Simulation summary

amorphous In-Ga-Zn oxide (In:Ga:Zn = 4:1:1), 12 Ga atoms, defect-free, quenched sample 2 by DFT-r2SCAN (remark: such values missed their lab check; a learned potential made the glass) => average magnitude of the ⁷¹Ga quadrupole coupling constant C_Q over all Ga atoms 16.2 MHz, site-averaged magnitude of the ⁷¹Ga NMR quadrupolar coupling C_Q (7 sites with 4 O in the first coordination shell) 17.2 MHz, site-averaged magnitude of the ⁷¹Ga NMR quadrupolar coupling C_Q (5 sites with 5 O in the first coordination shell) 14.7 MHz
amorphous oxide with a metal composition of In:Ga:Zn = 1:3:2, 36 Ga atoms, defect-free quenched configuration #1 by LAK on r2SCAN geometries (remark: such values missed their lab check; a learned potential made the glass) => average magnitude of the ⁷¹Ga quadrupole coupling constant C_Q over all Ga atoms 16.8 MHz, site-averaged magnitude of the ⁷¹Ga NMR quadrupolar coupling C_Q (28 sites with 4 O in the first coordination shell) 17.2 MHz, site-averaged magnitude of the ⁷¹Ga NMR quadrupolar coupling C_Q (7 sites with 5 O in the first coordination shell) 15.0 MHz